Crystal; Method; Remark; Rate per path of hopping along the step's foot (250 °C) [s⁻¹]; Rate per path of hopping along the step's foot (400 °C) [s⁻¹]
single Mo adatom at a B step (with a triangular microfacet) of fcc Co(111); transition-state theory on r2SCAN+rVV10 with RPBE's prefactor; "this method missed its lab check on barriers; the adatom is metastable, as it's lower once it enters or rearranges the surface; functionals disagree on its spin; only a scale, as the barrier is under 3 kT"; 7.4e+10; 1.4e+11